Calculated properties

compound & system & method & remark & result \\
\hline
organosilicate glass (SiCOH) with CH3/Si = 2/3 (Si$_{27}$C$_{18}$O$_{45}$H$_{54}$ model) & reaction Si-O + H2 → Si-H + H-O of one molecule with one Si-O bond, attack on Si bonded to 3 O and 1 C, cleaving one 1.64 Å bond to O that bridges 2 Si at 127°, site chosen for low TS energy & r2SCAN+rVV10 & the glass is a bond-switching model & zero-point contribution to the precursor-state energy (referenced to the gas-phase molecule and pristine glass) 0.07 eV; zero-point energy correction to the transition-state energy relative to the free gas and the empty glass 0.11 eV; ZPVE contribution to the reaction energy ΔE$_{r}$ (w.r.t. the gas-phase reactant and guest-free glass) 0.23 eV \\
amorphous hydrogenated silicon carbonitride (a-SiCN:H) containing 39 at.% hydrogen (Si$_{36}$N$_{22}$C$_{28}$H$_{54}$ model) & reaction Si-H + HCl → Si-Cl + H2 of one molecule with one Si-H bond, at a representative 1.5 Å Si–H bond, with the attacked Si coordinated by 1 H, 1 N and 2 C, and the leaving H by 1 Si & r2SCAN+rVV10 & the glass is a bond-switching model & zero-point contribution to the precursor-state energy (referenced to the gas-phase molecule and pristine glass) 0.04 eV; zero-point energy correction to the transition-state energy relative to the free gas and the empty glass 0.00 eV; change in zero-point energy on reaction, from the free gas and the empty glass to the reacted glass and the free by-product -0.10 eV \\